Computed values

| formula | symmetry | system | functional | volume [Å³ per atom] |
|---|---|---|---|---|
| VOBr3 | Aem2 | - | vdW-DF3-opt1 | 29 |
| Ga3AlPBi3 | Pmm2 | - | GGA-PBEsol | 28 |
| Ru5NiSi6 | C2/m | - | MACE-MPA-0 (machine-learned potential) | 12 |
| Sr2YO3 | P-3m1 | P-3m1 ordering, 17% unlike pairs | r²SCAN | 16 |